DFT results

Within transition-state theory on r²SCAN+rVV10, the reaction O-H* + Ru(PhEt)(Et-chd) → O-Ru(PhEt)(Et-chd·H)* (Ru(PhEt)(Et-chd) = (1-ethyl-1,4-cyclohexadiene)(ethylbenzene)ruthenium) at a full inhibitor layer of butylphosphonic acid (bound by BuPO3H2 + OH* → PC4H10O3* + H2O; 0.7 per nm²) on model SiOCH: methylated a-SiO₂, 2.8 Si-CH₃ nm⁻², 1.4 OH nm⁻² (1.45 nm² slab cell, gas phase at 10 Pa) (remark: not checked against measurements; one patch of a glass that a learned potential made; the product can fall back, so it assumes a further step that takes 1 s; the slab may have a lower form; with estimated vibrations) is found to have a log10 of the net rate per site in s⁻¹, ignoring competing reactions (150 °C) of -17.9, a log10 of the net rate per site in s⁻¹, ignoring competing reactions (250 °C) of -17.6 and a log10 of the net rate per site in s⁻¹, ignoring competing reactions (350 °C) of -17.3.